Simulation summary

Crystal  Method  Remark  Single-step enthalpy barrier at 298 K from separated reactants [kJ/mol]
gas-phase reaction SbH3 + NH3 → SbH2(NH2) + H2  r²SCAN-D4//PBE0-D3(BJ)  not checked against measurements; the barrier from the reactants' complex may be much higher  165.3